First-principles data

crystal & case & method & remark & nuclear quadrupole coupling constant C_Q of ¹⁷O [MHz] & quadrupolar asymmetry \\
\hline
a-InGaZnO4 (cooling rate 3 K/ps) & O atom (bonded to 2 In and 1 Zn; 3.64 Å from the defect) at an O vacancy (charge +2; the missing O was bonded to 2 Ga and 1 Zn; nearest metals Ga at 1.9 Å, Ga at 2.0 Å, Zn at 2.7 Å, Zn at 2.8 Å and Zn at 3.2 Å) & r2SCAN & such values missed their lab check; a learned potential made the glass & 4.81 & 0.55 \\